We ran RPA, on RPBE's structures on a (001)-oriented intermetallic Os2Al3 surface in I4/mmm and found that its adsorption energy of CO in the RPA is -0.40 eV. When the (0001) surface of Sr2Rh3Ge (strontium rhodium germanide) in R-3m is calculated with RPA, on RPBE's structures, the adsorption energy of CO in the RPA is -2.70 eV. When a (100)-oriented antiperovskite Ni3CdN surface is calculated with RPA, on RPBE's structures, the adsorption energy of CO in the RPA is -1.62 eV. When a (112)-oriented intermetallic La2NiIr2 surface in Immm is calculated with RPA, on RPBE's structures, the adsorption energy of CO in the RPA is -2.47 eV. We ran RPA, on RPBE's structures on the (021) surface of ZrTa5C5 (zirconium tantalum carbide) in Cm (sites: 2) and found that its adsorption energy of CO in the RPA is -1.70 eV. When the (100) surface of Ta2BeB in P21/m is calculated with RPA, on RPBE's structures, the adsorption energy of CO in the RPA is -3.87 eV. We ran RPA, on RPBE's structures on the (0001) surface of ScNb2B6 in P6/mmm (sites: 2) and found that its adsorption energy of CO in the RPA is -1.35 eV. We ran RPA, on RPBE's structures on the (0001) surface of Sr2IrSi (strontium iridium silicide) in R3m and found that its adsorption energy of CO in the RPA is -0.51 eV. We ran RPA, on RPBE's structures on the (11-21) surface of Sc2NbB6 (scandium niobium boride) in P6/mmm and found that its adsorption energy of CO in the RPA is -1.59 eV. We ran RPA, on RPBE's structures on the (0001) surface of Hf2TaB6 (hafnium tantalum boride) in P6/mmm (sites: 2) and found that its adsorption energy of CO in the RPA is -2.19 eV. We ran RPA, on RPBE's structures on the (001) surface of K2UO4 (potassium uranium oxide) in I4/mmm (sites: 1) and found that its adsorption energy of CO in the RPA is -0.10 eV. We ran RPA, on RPBE's structures on a (0001)-oriented Zr2CBi2 surface in R-3m and found that its adsorption energy of CO in the RPA is -0.05 eV. We ran RPA, on RPBE's structures on the (100) surface of CaCo2Si3 (calcium cobalt silicide) in Cmcm and found that its adsorption energy of CO in the RPA is -1.49 eV. We ran RPA, on RPBE's structures on the (001) surface of AlZr6N4 (aluminum zirconium nitride) in Cmcm and found that its adsorption energy of CO in the RPA is -2.67 eV. When the (0001) surface of Hf2TlC (hafnium thallium carbide) in P6_3/mmc is calculated with RPA, on RPBE's structures, the adsorption energy of CO in the RPA is -2.38 eV. When the (011) surface of SrPd6Cu6 in Immm is calculated with RPA, on RPBE's structures, the adsorption energy of CO in the RPA is -1.34 eV. When a (010)-oriented intermetallic Ho2Pd2Pb surface in Cmmm is calculated with RPA, on RPBE's structures, the adsorption energy of CO in the RPA is -0.99 eV. We ran RPA, on RPBE's structures on the (11-20) surface of Si2BAs in R3m (sites: 2) and found that its adsorption energy of CO in the RPA is -1.07 eV. We ran the study of adsorption in the RPA (on RPBE's orbitals and r2SCAN's structures) on the (010) surface of AgMg2InS4 (silver magnesium indium sulfide) in Pmn2_1 (sites: 1) and found that its adsorption energy of CO in the RPA is -0.34 eV. We ran RPA, on RPBE's structures on the (100) surface of TiMo2B2 (titanium molybdenum boride) in P4/mbm (sites: 2) and found that its adsorption energy of CO in the RPA is -2.21 eV. We ran RPA, on RPBE's structures on a (0001)-oriented intermetallic RuRh4 surface in R-3m (sites: 2) and found that its adsorption energy of CO in the RPA is -1.58 eV. We ran RPA, on RPBE's structures on the (001) surface of ZrMoN (zirconium molybdenum nitride) in P4/nmm and found that its adsorption energy of CO in the RPA is -0.50 eV. We ran RPA, on RPBE's structures on a (001)-oriented intermetallic Hf2NbPb surface in P4/mmm and found that its adsorption energy of CO in the RPA is -2.73 eV. When the (001) surface of MgRuGe (magnesium ruthenium germanide) in P4/nmm is calculated with RPA, on RPBE's structures, the adsorption energy of CO in the RPA is -0.44 eV.